Simulation summary

## monoclinic Rh4YCe3P4 [C2]
HISS results
remark: doubtful: it includes the strain energy of another functional's geometry
E_mix (ref. YRhP and CeRhP, both I41md): 0.956 meV atom⁻¹

## CeYRh2P2 [Pc]
SOGGA results
remark: doubtful: it includes the strain energy of another functional's geometry
E_mix (ref. YRhP and CeRhP, both I41md): 0.946 meV atom⁻¹